DFT results

[r2SCAN ΔSCF on HSE06 geometries] model 2 of the SiO2/Si(111) interface, Si atom (bonded to 3 O at 1.61 to 1.63 Å and 1 Si at 2.34 Å; 4.0 Å from the defect's centre; 0.6 Å into the amorphous SiO2 from the interface) at a Si dangling bond (backed by three O) (charge 0; spin moment 1 μB; 1.2 Å into the amorphous SiO2 from the interface) in a stack (remark: atoms' shifts narrowly missed their lab check; one small model of the interface; the mean of any spin-split line; the frozen core made Si's shifts 12% too large in test molecules; includes this model's interface dipole): ΔEB(Si 2p) referenced to the mean EB inside the Si without the defect = 2.64 eV
[r2SCAN ΔSCF on HSE06 geometries] Si4O5N2 layer on the (001) surface of silicon, Si atom (bonded to 1 O at 1.61 Å, 2 N at 1.74 to 1.76 Å and 1 Cl at 2.04 Å; bonded to the added Cl; 1.8 Å into the amorphous Si4O5N2 from the interface) at a Si dangling bond (backed by two N and one O) with added Cl (charge 0; 2.3 Å into the amorphous Si4O5N2 from the interface) in a stack (remark: atoms' shifts narrowly missed their lab check; one small model of the interface; the frozen core made Si's shifts 12% too large in test molecules): Si 2p BE shift vs. the same atom without the defect = 0.74 eV
[PBEsol ΔSCF on HSE06 geometries] SiO2 on 4H-SiC(11-20), Si atom (bonded to 3 O at 1.61 to 1.67 Å and 1 Si at 2.37 Å; 1.1 Å from the defect's centre; 2.1 Å into the amorphous SiO2 from the interface) at an O vacancy (charge -2; 2.0 Å into the amorphous SiO2 from the interface) in a stack (remark: atoms' shifts narrowly missed their lab check; one small model of the interface; its carriers may lie in a trap of the stack's own; the defect has rebonded away from its first site; the frozen core made Si's shifts 12% too large in test molecules; not converged with the cell's size): Si 2p BE shift vs. the same atom without the defect = -2.56 eV, ΔEB^initial(Si 2p) vs. the same atom without the defect = -2.25 eV
[r2SCAN ΔSCF on HSE06 geometries] Si(001)/SiO2/HfO2 stack, Si atom (bonded to 1 H at 1.50 Å, 2 O at 1.63 to 1.65 Å and 1 Si at 2.41 Å; bonded to the added H; 0.4 Å into the amorphous SiO2 from the Si/SiO2 interface at the channel's upper face) at interstitial H (charge -1; 1.4 Å into the amorphous SiO2 from the Si/SiO2 interface at the channel's upper face) in a stack (remark: atoms' shifts narrowly missed their lab check; one small model of the interface; the frozen core made Si's shifts 12% too large in test molecules; includes this model's interface dipole): ΔEB(Si 2p) referenced to the mean EB inside the Si without the defect = 1.73 eV